Calculated properties

| formula | space group | case | functional | remark | result |
|---|---|---|---|---|---|
| OH⁻-induced splitting of SiF3-OSi(OH)3 (SiO2 model cluster) at its Si–O bond under aqueous conditions | - | no further explicit waters, etchant at 1 mol/L, associative path | DLPNO-CCSD(T)/CBS//B3LYP-D4 plus ωB97M-V/SMD solvation | this method missed its lab check; the change with temperature is unreliable; with so few waters the barrier may be far off | log10 of the per-bond transition state theory rate in s⁻¹ at 80 °C in 1 M etchant 0.3 |
| initially bare NiSi(010), in the setting Pnma, whose b is the shortest axis, after adsorbing 14.2 O per nm² | - | removal of one surface atom as Ni(g), 1.13 nm² cell | rev-vdW-DF2//r2SCAN+rVV10 | not checked against measurements; a rebuilt layer, which a real surface needn't reach; an upper bound; the starting surface has a lower form | lowest removal energy found among the sites, with any ligands supplied by the surface 5.65 eV |
| gaseous SnFBr2 | - | name: dibromofluorotin | G0W0@ωB97X-D3(BJ)//ωB97X-D3(BJ) | not checked against measurements | binding energy of occupied level 1, counted from the highest, with levels of like energy grouped 9.8 eV; binding energy of occupied level 2, counted from the highest, with levels of like energy grouped 11.2 eV; binding energy of occupied level 3, counted from the highest, with levels of like energy grouped 11.5 eV; binding energy of occupied level 4, counted from the highest, with levels of like energy grouped 11.7 eV; binding energy of occupied level 5, counted from the highest, with levels of like energy grouped 12.0 eV; binding energy of occupied level 6, counted from the highest, with levels of like energy grouped 12.4 eV |
| SiCH3 on Ni-terminated δ-Ni2Si(100) (b < a < c setting) with 2.9 PF3 nm⁻² preadsorbed | - | 1.05 nm² cell | rev-vdW-DF2 | - | minimum adsorbate–surface Si–Ni distance 2.34 Å; nearest-neighbour distance from adsorbate Si to surface Si 2.51 Å; d_C–H of the adsorbed species 1.10 Å; d_C–Si of the adsorbed species 1.89 Å |
| zinc-blende InP | F-43m | Ru on In's site, in its lowest form at each charge | HSE06 | - | ΔEf (q = 0) at a hydrostatic volume change ΔV/V0 = -1.5% -115 meV; ΔEf (q = 0) at a hydrostatic volume change ΔV/V0 = +1.5% 111 meV; strain-induced change in formation energy of the defect in charge state 0, most favourable orientation, (001) biaxial strain of -2% -230 meV; strain-induced change in formation energy of the defect in charge state 0, most favourable orientation, (001) biaxial strain of +2% 71 meV; formation energy at -1% strain under [110] uniaxial stress relative to the unstrained crystal, charge state 0, energetically most favourable orientation -48 meV; formation energy at +1% strain under [110] uniaxial stress relative to the unstrained crystal, charge state 0, energetically most favourable orientation -13 meV |
| H3PO4-mediated Si–N bond hydrolysis in SiF3–N(CH3)SiH3 (SiCN cluster model) in water | - | 3 further explicit waters, etchant at 1 mol/L, associative path | PBE0-D3(BJ)/SMD//B3LYP-D4 | this method missed its lab check; ωB97M-V's Si-N barriers are far below those from measured etch rates | maximum Gibbs energy rise from the reactants or any minimum to a later transition state at 25 °C 48.5 kJ/mol; log10 of the per-bond transition state theory rate in s⁻¹ at 25 °C in 1 M etchant 4.3 |
| surface reaction CH3NH2* → CH2NH2* + H* on aluminum-terminated D023-ZrAl3(110) | - | - | rev-vdW-DF2 | this method missed its lab check | activation energy from the adsorbed reactant 1.54 eV; transition-state energy relative to the gas-phase reactant 0.40 eV |
| single Co adatom on a (1×1) Ni bilayer on Co(0001) | - | - | RPBE | the same calculation in r2SCAN+rVV10 missed its lab check on metal adatoms; the added element's arrangement is assumed | atomic adsorption energy with respect to the isolated atom (negative means binding) -3.200 eV |
| F-terminated monoclinic HfO2(001) (7.6 bridging F/nm²) | - | O atom (bonded to C; one of 4 alike) of intact adsorbed Mo(CO)6, coverage 0.95 per nm² | HSE06 ΔSCF on r2SCAN+rVV10 geometries | its lab check passed, but had no case like this; one of several forms of this termination; the surface is metastable, as it has a lower form | binding energy Eb of the oxygen 1s level with respect to the vacuum level of the surface without adsorbates (calibrated to one measured line) 539.93 eV; O 1s chemical shift referenced to the substrate's own O 1s line 3.45 eV |
| a-In-Zn-O (cation ratio In:Zn = 1:1) | - | O atom (bonded to 3 Zn; to 1 In and 3 Zn without the defect; 2.26 Å from the defect) at an O vacancy (charge +2; the missing O was bonded to 1 In and 2 Zn; nearest metals Zn at 2.0 Å, In at 2.1 Å, Zn at 2.4 Å, Zn at 3.4 Å and Zn at 3.4 Å) | r2SCAN | such values missed their lab check; a learned potential made the glass; includes a lasting rearrangement of the glass | ¹⁷O quadrupolar coupling constant C_Q 3.06 MHz; electric-field-gradient (EFG) asymmetry η 0.36 |
| clean Rh(111) | - | ordered monolayer of the phosphonic acid C18H39O3P (R-PO(OH)2 → RPO3* + H2, R = octadecyl) | optB88-vdW on rev-vdW-DF2 geometries | this kind of calculation missed its lab check | molecular areal density of lowest energy per molecule (candidates 3.22, 4.02 and 4.6) 4.02 molecules/nm² |
| single W adatom on Ru(1 ML, pseudomorphic)/Mo(110) | - | - | r2SCAN+rVV10 | this method missed its lab check on metal adatoms; the added element's arrangement is assumed; one such structure, met by chance | ΔE_ads relative to the free atom, after incorporation into or rearrangement of the surface -6.968 eV |
| low-density amorphous structure of InGaZnO4 at 4.75 grams per cubic centimetre | - | O atom (neighbours In at 2.09 Å (which has 5 O), In at 2.12 Å (5 O), In at 2.15 Å (4 O); 2.46 Å from the defect) at an O vacancy (charge 0; the missing O was bonded to 3 In; nearest metals In at 1.7 Å, In at 1.9 Å, In at 2.0 Å, Zn at 3.1 Å and Zn at 3.4 Å), 1 eV broadening, energy scale calibrated to ZnO's measured peak | LAK with a full core hole on r2SCAN geometries | such values missed their lab check; a learned potential made the glass | E_onset (O K-edge, σ = 0.25 Mb) 530.21 eV; O K-edge absorption centroid position in the 528–548 eV window 538.15 eV; O K-edge NEXAFS peak position (1st of 4) 531.5 eV; O K-edge XAS peak position (peak 2 of 4) 534.5 eV; energy of the 3rd of 4 peaks in the O K-edge XAS spectrum 539.0 eV; E_peak (O K-edge XAS, peak 4 of 4) 540.9 eV |
| a Ga dangling bond (backed by three N) with added OH near the interface of SiO2 on the polar faces of Al0.25Ga0.75N | - | 0.6 Å into the Al0.25Ga0.75N from interface 1, the metal face, (0001), of Al0.25Ga0.75N against SiO2 | HISS | one site in one model; a lower structure may be missing; the passivant also bonds to other atoms; the same calculation in HSE06 missed its lab check | thermodynamic charge transition level ε(+2/0) referenced to the Al0.25Ga0.75N valence band maximum 0.42 eV |
| zircon-type hafnium silicate | - | silicon-on-hafnium antisite defect adjacent to a fluorine substitutional on oxygen (SiHf–FO), charge +2, spin 1/2, about C1 symmetry, nucleus: F with 1 Si at 1.64 Å and 1 Hf at 2.47 Å, part of the defect, 2.82 Å from the atom with the most spin | r2SCAN on HSE06 geometries | - | net unpaired spin inside the atomic Voronoi polyhedron -0.001 electrons |
| zinc oxide | - | vacancy on the zinc sublattice adjacent to a sulfur substitutional on oxygen (VZn–SO), charge +1, spin 1/2, about C1 symmetry, nucleus: Zn with 3 O at 1.95 to 1.96 Å and 1 S at 2.42 Å, 2.42 Å from the atom with the most spin | PBEsol on HSE06 geometries | the isotropic part lacks core polarization | ⁶⁷Zn isotropic hyperfine interaction A_iso -6.20 MHz; ⁶⁷Zn anisotropic hyperfine constant b (A∥ = a + 2b) 1.26 MHz |
| N-doped InAs (F-43m, 2.8×10²⁰ cm⁻³, 1.56% of As sites substituted) | - | periodic array of neutral dopants, at the undoped r2SCAN+rVV10 lattice, no spin-orbit coupling | TASK on r2SCAN geometries | the same calculation in HSE06 missed its lab check | theoretical energy gap change due to doping, between the band edges of host character -0.206 eV |
| zircon-type ZrSiO4 | - | vacancy on the silicon sublattice adjacent to a fluorine substitutional on oxygen (VSi–FO), charge 0, spin 1/2, about Cs symmetry, nucleus: Si with 4 O at 1.62 to 1.63 Å, 3.38 Å from the atom with the most spin | HSE06 | - | net unpaired spin inside the atomic Voronoi polyhedron 0.000 electrons |
| amorphous In-Ga-Zn oxide (In:Ga:Zn = 3:1:2) | - | O atom (neighbours Zn at 1.95 Å (which has 4 O), In at 2.01 Å (6 O), In at 2.06 Å (6 O); 2.41 Å from the defect) at an O vacancy with one H 3.6 Å away (charge -1; as H on metal; the missing O was bonded to 3 In and 1 Ga; the metals nearest to the vacant site are Zn at 1.5 Å, Ga at 1.6 Å, In at 2.5 Å, Zn at 2.8 Å and Zn at 3.5 Å) | r2SCAN | such values missed their lab check; a learned potential made the glass; it may ionize in a larger cell; metals trap two of the electrons, and in HSE06 such forms are almost never as stable as charge +1 | ¹⁷O quadrupolar coupling constant C_Q 3.84 MHz; electric-field-gradient (EFG) asymmetry η 0.83 |
| single Ni adatom on bare CoSi2(111), ending in a Si-Co-Si trilayer | - | - | r2SCAN+rVV10 | - | nearest-neighbour distance to Co at the saddle point for the most facile hop 2.18 Å; adatom height at the transition state of the easiest hop, relative to the clean surface's outermost atom 1.37 Å; Bader charge at the transition state of the lowest-barrier hop 0.06 e; adatom local spin magnetic moment, magnitude, by Hirshfeld analysis at the saddle of the minimum-barrier hop 0.78 Bohr magnetons |
| Ge(111) capped by a monolayer of H, one on each topmost Ge | - | etch step (*Ge)3GeCl + HF(g) → (*Ge)2GeClF + *GeH (HF breaking the Ge-Ge back bond), 1.25 nm² cell | r2SCAN+rVV10 | not checked against measurements | adsorption energy before reaction (negative if bound) -0.31 eV; ΔE from the separated reactants to the product 0.50 eV |
| interstitial O near the interface of SiO2 on 4H-SiC(1-100) | - | 0.0 Å into the 4H-SiC from interface 2, bonded to 2 Si at charge +1, bonded to 2 Si at charge -2 | HSE06 | one site in one model; its rebonding leaves an atom further out short of a bond; its depth differs with its charge; this method missed its lab check | C-13 Fermi contact hyperfine constant A_iso of the most spin-polarized atom, charge state -1 81.4 MHz |
| calcium fluoride | #225 | interstitial chlorine atom (Cl(i)), with the pure elements as reservoirs | HSE06 | a lower state may be missing; the guest may have taken a host atom's site; not checked against measurements | formation energy in the +3 charge state with the Fermi level at the valence band maximum -0.99 eV |
| ordered Hf0.5Zr0.5O2 | #7 | vacancy on the oxygen sublattice adjacent to a lanthanum substitutional on hafnium (VO–LaHf), polar orthorhombic phase, Hf and Zr in alternate (001) planes, charge -2, spin 1/2, on the O site with 2 Hf and 1 Zr at a mean 2.11 Å, about C1 symmetry, nucleus: Zr with 6 O at 2.05 to 2.38 Å, 5.06 Å from the atom with the most spin | r2SCAN on HSE06 geometries | - | net unpaired spin inside the atomic Voronoi polyhedron 0.007 electrons |
| HfO2 on InGaZn4O7 (both amorphous) | - | O atom (bonded to 1 Ga at 1.88 Å and 3 Zn at 2.02 to 2.17 Å; 5.0 Å from the defect's centre; 5.8 Å into the amorphous InGaZn4O7 from the other interface) at an O vacancy (charge 0; 5.5 Å into the amorphous InGaZn4O7 from the interface) in a stack | PBEsol ΔSCF on HSE06 geometries | atoms' shifts narrowly missed their lab check; one small model of the interface | O 1s CLS vs. the same atom with the defect absent 0.26 eV; O 1s initial-state shift referenced to the same atom without the defect 0.38 eV; final-state contribution to the O 1s core-level shift relative to the same atom without the defect -0.12 eV |
| a-In-Zn-O (cation ratio In:Zn = 5:1) | - | In atom (bonded to 4 O; to 5 O without the defect; 1.88 Å from the defect) at an O vacancy (charge 0; the missing O was bonded to 3 In; nearest metals In at 1.6 Å, In at 1.9 Å, In at 2.1 Å, In at 3.6 Å and In at 3.6 Å) | r2SCAN | such values missed their lab check, which had only other elements; a learned potential made the glass | indium-115 quadrupolar coupling C_Q 278 MHz; electric-field-gradient (EFG) asymmetry η 0.43 |
| A-type lanthanum oxide | - | yttrium substitutional on lanthanum (YLa), charge +1, spin 1/2, about C1 symmetry, nucleus: O with 5 La at 2.77 to 2.85 Å, 1 Y at 2.92 Å and 6 O at 2.96 to 3.14 Å, with the most spin | r2SCAN on HSE06 geometries | in a test radical the isotropic part was over 25% off the all-electron value | ¹⁷O hyperfine coupling (Axx + Ayy + Azz)/3 -75.3 MHz; ¹⁷O anisotropic hfi parameter (A∥ − a)/2 -101 MHz |
| Si0.5Ge0.5(100)-(2×1) with one H on each dimer atom, then H replaced by F at 4.9 per nm² | - | recoil ejection of SiF2 from the surface, kick along the outward normal to the group SiF2 as a whole, which has 2 Si-Si bonds to the surface and whose Si lies 3.01 Å below the highest atom, 1.22 nm² cell at 0 K | r2SCAN | - | mean Si-Si bond length between it and the surface before the kick 2.34 Å; mean Si-F bond length within the group before the kick 1.61 Å; pre-recoil total Bader charge of the fragment -0.30 e |
| In on Al's site near the interface of Al2O3 on As-terminated In0.5Ga0.5As(001) | - | 0.2 Å into the amorphous Al2O3 from interface 1, the upper As-terminated (001) face of In0.5Ga0.5As against Al2O3, at a site bonded to 1 As + 4 O | HISS | one site in one model; includes a wider rearrangement of the stack; not converged with the cell's size; the same calculation in HSE06 missed its lab check | thermodynamic charge transition level ε(0/-1) referenced to the In0.5Ga0.5As valence band maximum 0.54 eV |
| F-terminated bixbyite In2O3(111) (3.4 F nm⁻²) | - | reaction In* + F* + Htfac(g) → In(tfac)* + HF(g) (tfac = trifluoroacetylacetonate) at a top In atom (originally bonded to 3 O and 3 F), 1.78 nm² cell | HSE06-D3(BJ)//r2SCAN+rVV10 | not checked against measurements; a state may be metastable | reaction energy ΔE for taking up the ligand -0.33 eV |
| α-cristobalite SiO2(101) with 4.9 OCH3 per nm² and adsorbed PH3 | - | coverage 0.61 per nm², intact | HSE06-D3//r2SCAN+rVV10 | not checked against measurements | adsorption energy (negative if bound) -0.22 eV |
| titanium monosilicide | #62 | gallium diffusing by the vacancy mechanism, on Si's site, paired with a vacancy of Si, axes b < c < a | optB86b-vdW on r2SCAN geometries | not checked against measurements | solute–vacancy binding enthalpy at 0 K (positive when the pair is bound) -0.02 eV |